Q: What does a mean-field microkinetic model on r2SCAN+rVV10//rev-vdW-DF2 (worse than guessing on published processes) give for thermal atomic layer deposition of TiAl on the Al-terminated (110) surface of γ-TiAl with a TiCl4/AlI3/H2 pulse sequence (doses: 10 Pa for 2 s then 100 Pa for 10 s then 100 Pa for 10 s, with 5 s purges) (remark: this model missed its lab check; saturation is unsure, as dense layers rebuild the surface; the slab's lower magnetic state isn't used; no growth of TiAl; that may be false, as this functional puts deposition too far uphill; not yet steady)?
A: The net Al growth per cycle (100 °C) is 0.00 atoms/nm² and the net Ti growth per cycle (100 °C) is 0.00 atoms/nm².

Q: What does a mean-field microkinetic model on r2SCAN+rVV10//rev-vdW-DF2 (worse than guessing on published processes) give for a three-step thermal ALD process for CoAl on the Al/Co-terminated (110) surface of CoAl with Co(Me-amd)2, AlCl3 and H2 dosed in that order (doses: 10 Pa for 2 s then 100 Pa for 10 s then 100 Pa for 10 s, with 5 s purges, Me-amd: N,N'-dimethylacetamidinate) (remark: this model missed its lab check; the model has no sink for the precursor's carbon, so any that stays limits growth; the precursor may be bound too weakly, as this method favours another spin; the slab's lower magnetic state isn't used; self-limited growth, off the film's composition, with solid AlN favoured; not yet steady)?
A: The net Al growth per cycle (200 °C) is -0.0056 atoms/nm², the net Co growth per cycle (200 °C) is 0.37 atoms/nm², the net Al growth per cycle (300 °C) is -0.0056 atoms/nm² and the net Co growth per cycle (300 °C) is 1.3 atoms/nm².